* tetragonal SrAl2ZrO6 (space group I-42m), at 10 GPa: DFT-PBEsol theoretical minimum direct band gap 2.821 eV
* rhombohedral ordered In1.5Ga0.5O3 (space group R3), +1.12% shear, axes [0001] and [11-20]: PBE+D3(BJ) theoretical minimum direct band gap 1.253 eV
* rhombohedral InGa2Al2As5 (space group R3m): DFT-PBEsol theoretical minimum direct band gap 0.361 eV
* rhombohedral ordered GaSe0.5S0.5 (space group R3m), at 1.5 GPa: DFT (LDA) theoretical minimum direct band gap 0.903 eV
* orthorhombic In2GaPAs2 (space group Imm2): DFT (r2SCAN) theoretical minimum direct band gap 0.513 eV
* trigonal ordered HfS1.5Se0.5 (space group P3m1), -1.5% equibiaxial strain in (0001): hybrid DFT (HSE06) theoretical minimum direct band gap 2.115 eV
* Ga6P5As (space group Cm): DFT (r2SCAN) theoretical minimum direct band gap 1.330 eV
* In2GaAlN4 (space group P3m1), at 6 GPa: GW (G0W0@PBE) theoretical minimum direct band gap 1.303 eV
* rhombohedral AlInGa2S6 (space group R3), +3.6% shear, axes [0001] and [1-100]: DFT-PBEsol theoretical minimum direct band gap 1.132 eV
* rock-salt strontium monoselenide (space group Fm-3m): GW (G0W0@PBE) theoretical minimum direct band gap 4.129 eV [experimental value: smallest direct gap 4.47 eV (NaCl structure, 2 K, at X)]
* orthorhombic ordered In0.5Ga0.5S (space group Pmn21): PBEsol0 theoretical minimum direct band gap 3.164 eV
* trigonal YLuAl2O6 (space group P-3m1), (0001) biaxial strain, ε_∥ = -3.6%, ε_⊥ = 0: HSE06@PBE theoretical minimum direct band gap 6.685 eV
* hexagonal InGaAl2N4 (space group P-6m2), at 4 GPa: HSE06@PBE theoretical minimum direct band gap 3.066 eV
* titanium(IV) selenide, isolated sheet: GFN1-xTB (tight binding) (remark: doubtful: the gap is so narrow that the bands may be crossed or inverted) theoretical minimum direct band gap 0.141 eV
* monoclinic K2MgHfO4 (space group C2/m), -2% uniaxial deformation along [001]: PBE0@PBE theoretical minimum direct band gap 6.321 eV
* Sb2SeTe2, sheet, +1% biaxial strain in its plane: HSE06@PBE theoretical minimum direct band gap 1.211 eV